First-principles data

At the DFT (r2SCAN) level, iron substituting for palladium (site 1 of 5) in Ag1 Nb1 Pd14 (P4/mmm) (on 1 of 28 sublattice sites) shows a substitution energy of -0.56 eV.
According to DFT-PBEsol, tin substituting for sulfur (site 1 of 2) in 4H-ZnS (on 1 of 16 sublattice sites) has a substitution energy of 4.24 eV.
According to DFT (r2SCAN), indium substituting for zirconium in CrB-type ZrSi (on 1 of 12 sublattice sites) has a substitution energy of 4.10 eV.
According to DFT (LDA), phosphorus substituting for nitrogen (3-fold site) in Hf3 N2 O3 (Cmc2_1) (on 1 of 8 sublattice sites) (remark: doubtful: it includes the strain energy of another functional's geometry) has a substitution energy of 3.52 eV.
According to DFT (r2SCAN), phosphorus substituting for selenium in Cd3 S2 Se2 Zn1 (Cmm2) (on 1 of 8 sublattice sites) has a substitution energy of 2.36 eV.
At the DFT (r2SCAN) level, germanium substituting for selenium (site 1 of 2) in 4Hb-TaSe2 (on 1 of 24 sublattice sites) (remark: doubtful: it includes the strain energy of another functional's geometry) shows a substitution energy of 2.32 eV.
At the DFT-PBEsol level, Pd substituting for W in BaWO4 (C2/c) (1 in 4) shows a substitution energy of 11.40 eV.
At the PET-OMAD-S (machine-learned potential) level, bismuth substituting for platinum in Ba1 K2 O4 Pt1 (I-4m2) (on 1 of 4 sublattice sites) shows a substitution energy of -0.11 eV.
At the hybrid DFT (HSE06) level, Y substituting for Ti in TiCoSi (P31m) (1 in 9) shows a substitution energy of 1.48 eV.
At the DFT (r2SCAN) level, bismuth substituting for tin (9-fold site) in Ba3 In2 Sn3 (P2_1/m) (on 1 of 12 sublattice sites) shows a substitution energy of -0.31 eV.
According to DFT-PBEsol, oxygen substituting for phosphorus in Al2 Bi1 P1 (I-42d) (on 1 of 8 sublattice sites) has a substitution energy of -1.47 eV.
According to PET-OMat-S (machine-learned potential), nickel substituting for platinum in Pt1 Si3 Y2 (P6/mmm) (on 1 of 4 sublattice sites) has a substitution energy of 0.91 eV.
According to DFT-PBEsol, Cr substituting for Mn (next to 4 Mn and 4 Sn) in Mn2CoSn (F-43m) (1 in 16) (remark: doubtful) has a substitution energy of -0.06 eV.
According to DFT (LDA), Sr substituting for Y in CaYIr4 (F-43m) (1 in 4) has a substitution energy of 1.62 eV.
According to DFT-PBEsol, bismuth substituting for palladium (4-fold site) in Pd2 Si1 (P31m) (on 1 of 18 sublattice sites) has a substitution energy of 4.01 eV.
According to hybrid DFT (HSE06), Cd substituting for Pd in Zr2PdAu3 (P4mm) (1 in 4) has a substitution energy of 2.08 eV.
According to DFT (r2SCAN), F substituting for P in chalcopyrite CdGeP2 (I-42d) (1 in 16) has a substitution energy of -1.37 eV.
At the DFT (r2SCAN) level, tin substituting for gallium in Ti2GaN MAX phase (on 1 of 8 sublattice sites) shows a substitution energy of 0.48 eV.
According to DFT (r2SCAN), bromine substituting for sulfur (site 5 of 5) in Hg1 Pb2 S5 Sn2 (Cm) (on 1 of 15 sublattice sites) (remark: doubtful) has a substitution energy of 0.13 eV.
According to WC, tin substituting for aluminum (9-fold site) in Al3 Pd1 (Pnma) (on 1 of 24 sublattice sites) (remark: doubtful: it includes the strain energy of another functional's geometry) has a substitution energy of 0.50 eV.
At the PET-OMat-S (machine-learned potential) level, palladium substituting for gold in Au1 Ge2 Zr1 (P4/mmm) (on 1 of 8 sublattice sites) shows a substitution energy of -0.71 eV.
According to AM05, arsenic substituting for nitrogen (site 1 of 3) in In1 N6 Sc3 Y2 (C2) (on 1 of 18 sublattice sites) (remark: doubtful: it includes the strain energy of another functional's geometry) has a substitution energy of 3.89 eV.
At the PET-OMat-S (machine-learned potential) level, manganese substituting for ruthenium in Fe1 Ga1 Rh1 Ru1 (F-43m) (on 1 of 8 sublattice sites) shows a substitution energy of 0.48 eV.
At the DFT-PBEsol level, lutetium substituting for scandium in Al4 Pd5 Sc1 (P4/mmm) (on 1 of 4 sublattice sites) shows a substitution energy of 0.17 eV.